First-principles data

* GeSiCSn (#25): TPSS calculated electronic band gap 0.00 eV